DFT results

compound	space group	case	functional	remark	result
beta-gallium sesquioxide	-	C on the O site, O site type: 3 × Ga at mean 1.91 Å, spin polarization 0 μB at q = +4 and 1 μB at q = +3, metastable minimum used for q = +4	HISS	it has rearranged away from the named sites; one charge is never the lowest (negative U); an unsure charge correction; such values missed their lab check	structural relaxation energy of the q = +4 state from the atomic positions of the q = +3 state 1.71 eV; mean number of phonons emitted (Huang–Rhys factor) on relaxing in charge state +4 from the charge +3 geometry 45; energy of the effective phonon mode at charge +4, 1D configuration coordinate for the +4/+3 transition 34 meV; structural relaxation energy of the q = +3 state from the atomic positions of the q = +4 state 1.63 eV; mean number of phonons emitted (Huang–Rhys factor) on relaxing in charge state +3 from the charge +4 geometry 39; energy of the effective phonon mode at charge +3, 1D configuration coordinate for the +4/+3 transition 37 meV
the transition state of the gas-phase ligand exchange MoF6 + Al(N(CH3)2)3 → Mo(N(CH3)2)F5 + Al(N(CH3)2)2F	-	singlet path, step 1 of 2	ωB97X-D3(BJ)	-	d(Al–F) for the bond formed by the reaction 2.20 Å; aluminum-fluorine bond order from Mayer analysis for the bond that the reaction forms 0.17
polar orthorhombic (Pca21) ZrO2 with Ca on 3.12% of the cation sites and compensating vacancies on 1.56% of the O sites	-	clamped to the polar phase's (001) plane at 0% biaxial strain, in its own lowest orientation, one quasi-random Zr31CaO63 cell	HSE06 on r2SCAN+rVV10 geometries	not checked against measurements	calculated E_gap (counting any defect levels) 5.0 eV
cubic trimolybdenum silicide	Pm-3n	-	RPBE	not checked against measurements	energy of formation of a Schottky defect per formula unit in the dilute limit 8.34 eV; antisite pair formation energy (non-interacting defects) 3.42 eV; EFP(Mo) for a non-interacting vacancy and interstitial 9.08 eV
CH₃ adlayer on the Si-terminated CoSi₂(111) surface	-	A = 1.12 nm²	rev-vdW-DF2	not checked against measurements	integral adsorption energy per adsorbate at 0.9 nm⁻² (negative if bound) -2.35 eV
bare Ru(0001)	-	bis(ethylcyclopentadienyl)ruthenium adsorbed on a full inhibitor layer of iodoethane (bound by EtI → C2H4* + I* + ½ H2; 2.5 per nm²), 1.57 nm² cell	transition-state theory on rev-vdW-DF2//r2SCAN+rVV10	not checked against measurements; with estimated vibrations	Arrhenius parameter Ea of molecular desorption at 250 °C 0.69 eV; log10 of the rate constant for non-dissociative desorption in s⁻¹ at 150 °C 10.0; log10 of the rate constant for non-dissociative desorption in s⁻¹ at 250 °C 11.6; log10 of the rate constant for non-dissociative desorption in s⁻¹ at 350 °C 12.7
process CoFCl(g) + e⁻ → CoCl(g) + F⁺(g) + 2e⁻	-	-	CCSD(T)//ωB97X-D3(BJ)	not checked against measurements; spin-contaminated	thermochemical reaction threshold ΔE(0 K) 22.65 eV
orthorhombic Al₃Ni	Pnma	Al_Ni–Ni_i complex, minimum-energy arrangement from the configurations searched	PBEsol + dilute-defect thermodynamics	not checked against measurements	effective formation energy at 300 °C in the stoichiometric crystal 2.00 eV; effective defect formation energy E_f,eff from the local Arrhenius slope of concentration at 300 °C, off-stoichiometric with 0.2 at.% excess Al 1.65 eV; effective defect formation energy E_f,eff from the local Arrhenius slope of concentration at 300 °C, off-stoichiometric with 0.2 at.% excess Ni 2.27 eV